formula, space group, case, theory, remark, result
Sn2Si3Ge5, Imm2, +1% biaxial strain in the (001) plane, GFN1-xTB (tight binding), -, E(ε) − E(0) 1.486 meV atom⁻¹; mean in-plane stress σ_∥ (positive = tensile) 0.945 GPa
In6SbAs5, P3m1, -3% uniaxial strain along [0001], DFT-PBE, -, E(ε) − E(0) 7.011 meV atom⁻¹; tension-positive uniaxial stress -2.393 GPa
Rh2Co4Ni, Imm2, -0.8% biaxial strain in the (100) plane, PET-OMat-S (machine-learned potential), -, E(ε) − E(0) 1.814 meV atom⁻¹; mean in-plane stress σ_∥ (positive = tensile) -3.110 GPa
Ti2Cr2AgCuS8, Imm2, +2% uniaxial strain along [100], CHGNet 0.3.0 (machine-learned potential), -, E(ε) − E(0) 1.530 meV atom⁻¹; tension-positive uniaxial stress 1.266 GPa
trigonal ZrLi2F6, -, -0.5% biaxial strain in the (0001) plane, DFT-PBEsol, -, E(ε) − E(0) 0.184 meV atom⁻¹; mean in-plane stress σ_∥ (positive = tensile) -0.518 GPa
ε-CoSi, -, +2.4% biaxial strain in the (111) plane, DFT-PBE, -, E(ε) − E(0) 15.77 meV atom⁻¹; mean in-plane stress σ_∥ (positive = tensile) 9.136 GPa
Al2CS, R3m, +1% uniaxial strain along [11-20], DFT (LDA), -, E(ε) − E(0) 0.799 meV atom⁻¹; tension-positive uniaxial stress 1.914 GPa
33R-SiC, R3m, +0.5% uniaxial strain along [1-100], PET-MAD-S 1.6+D3(BJ) (machine-learned potential), -, E(ε) − E(0) 0.356 meV atom⁻¹; tension-positive uniaxial stress 2.188 GPa
Zr2Nb6C3N5, P3m1, -3% biaxial strain in the (0001) plane, PET-MAD-S 1.6 (machine-learned potential), -, E(ε) − E(0) 25.41 meV atom⁻¹; mean in-plane stress σ_∥ (positive = tensile) -11.01 GPa
Ba2ZrSnO6, P4/mmm, -0.5% uniaxial strain along [100], SevenNet-l3i5+D3(BJ) (machine-learned potential), -, E(ε) − E(0) 0.297 meV atom⁻¹; tension-positive uniaxial stress -1.302 GPa
TaMoCo2, Cmmm, +3.6% shear strain between [001] and [100], PET-OMat-S (machine-learned potential), -, E(ε) − E(0) 0.966 meV atom⁻¹; shear stress σ_s 0.639 GPa
Fe, Fm-3m, +4.5% biaxial strain in the (110) plane, DFT-PBE, doubtful, E(ε) − E(0) -11.94 meV atom⁻¹; mean in-plane stress σ_∥ (positive = tensile) 0.900 GPa